AuCo2Hf2 (space group #127)
functional: DFT (PBEsol)
C33: 217.2 GPa
C44: 81.39 GPa
polycrystalline Poisson's ratio ν (Hill average): 0.340
polycrystalline longitudinal elastic wave velocity vl: 4.274 km/s
polycrystalline transverse sound velocity: 2.103 km/s
Debye temperature from elastic wave velocities: 282.9 K

IrSbP (space group P21/c), -0.8% biaxial strain in the (001) plane
functional: DFT (PBEsol)
remark: doubtful
directionally averaged hole effective mass (harmonic mean): 0.427 m_0